formula & symmetry & system & theory & remark & result \\
\hline
BiMgO$_{6}$Rh$_{2}$ & R3 & V$_{Rh}$ (q = 0) (site 1 of 2), periodic cell with 40 atoms & HSEsol & doubtful: the average over energy may be far from the value at the Fermi level itself, and can even change the other way & density of states within about 0.4 eV of the Fermi level 0.106 states/eV per atom \\
Al$_{2}$AsIn$_{2}$N$_{3}$ & Pm & Al$_{In}$ (q = 0) (site 2 of 4), periodic cell with 32 atoms & HSE06 hybrid DFT & - & density of states within about 0.4 eV of the Fermi level 0.082 states/eV per atom \\
LaNiPt$_{2}$ & C2/m & - & DFT (PBEsol) & - & density of states within about 0.4 eV of the Fermi level 0.773 states/eV per atom; spin polarisation near the Fermi level -4.49 %; largest spin moment on one atom 0.162 μB \\
AlB2-type B$_{2}$Sc & - & O$_{B}$, on 1 of 16 sublattice sites & HSE06 hybrid DFT & - & density of states within about 0.4 eV of the Fermi level 0.205 states/eV per atom \\
AuGeZr$_{4}$ & P4/mcc & Si$_{Ge}$, on 1 of 4 sublattice sites & r2SCAN meta-GGA & - & density of states within about 0.4 eV of the Fermi level 0.896 states/eV per atom \\
TiCoAl4 & Amm2 & neutral Al-on-Co antisite, 36-atom cell & r²SCAN+rVV10 & - & density of states within about 0.4 eV of the Fermi level 0.497 states/eV per atom \\
Te$_{3}$V$_{2}$ & R$\bar{3}$c & neutral vanadium-on-tellurium antisite, periodic cell with 30 atoms & DFT (PBEsol) & - & density of states within about 0.4 eV of the Fermi level 0.813 states/eV per atom; spin polarisation near the Fermi level 3.19 %; net spin moment of the cell 0.423 μB; largest spin moment on one atom 1.672 μB \\
AlCNb$_{2}$ MAX phase & - & - & HSE12s & - & density of states within about 0.4 eV of the Fermi level 0.299 states/eV per atom \\
AsIrZr & Imm2 & V$_{Zr}$ (q = 0) (16-fold site), periodic cell with 24 atoms & r2SCAN meta-GGA & - & density of states within about 0.4 eV of the Fermi level 0.476 states/eV per atom \\
C$_{5}$HfNb$_{3}$W & R3m & Zr$_{Hf}$, on 1 of 4 sublattice sites & HISS & doubtful: the cells may differ in a second way, such as a distortion that only some of them made, so their differences needn't come from the stated change & density of states within about 0.4 eV of the Fermi level 0.244 states/eV per atom \\
AlTi$_{2}$W & P4/mmm & Zn$_{Al}$, on 1 of 8 sublattice sites & vdW-DF3-opt1 & - & density of states within about 0.4 eV of the Fermi level 0.711 states/eV per atom \\
fergusonite-type EuO$_{4}$Ta & - & V$_{Ta}$ (q = 0), periodic cell with 24 atoms & DFT (PBEsol) & - & density of states within about 0.4 eV of the Fermi level 0.862 states/eV per atom; spin polarisation near the Fermi level 96.67 %; net spin moment of the cell 19 μB; largest spin moment on one atom 5.859 μB \\
Al$_{3}$Cu$_{2}$NiScY$_{2}$ & Amm2 & Au$_{Cu}$, on 1 of 8 sublattice sites & DFT (PBEsol) & - & density of states within about 0.4 eV of the Fermi level 0.654 states/eV per atom \\
Sc2MnGe2 & P4/mbm & Cu substituting for Mn, 1 in 6 & HISS & not the ground state & density of states within about 0.4 eV of the Fermi level 0.295 states/eV per atom; spin polarisation near the Fermi level -3.08 %; net spin moment of the cell 22.36 μB; largest spin moment on one atom 4.457 μB \\
As$_{2}$In$_{3}$Sb & P$\bar{3}$m1 & V$_{In}$ (q = 0) (next to 6 As), periodic cell with 24 atoms & DFT (PBEsol) & - & density of states within about 0.4 eV of the Fermi level 0.520 states/eV per atom \\
MgRu$_{5}$Y$_{6}$ & C2/m & Ag$_{Ru}$ (site 3 of 3), on 1 of 10 sublattice sites & r²SCAN+rVV10 & - & density of states within about 0.4 eV of the Fermi level 0.515 states/eV per atom \\